- CaSn3Se4 (space group No. 221): DFT (PBEsol) (remark: doubtful) mixing energy relative to SnSe and CaSe in the Fm-3m structure 12.56 meV per atom
- Ca3SnSe4 (space group Pm-3m): PBE0-1/3 (remark: doubtful: it includes the strain energy of another functional's geometry) mixing energy relative to SnSe and CaSe in the Fm-3m structure 53.40 meV per atom
- CaSnSe2 (space group No. 123): r2SCAN meta-GGA (remark: doubtful) mixing energy relative to SnSe and CaSe in the Fm-3m structure -2.732 meV per atom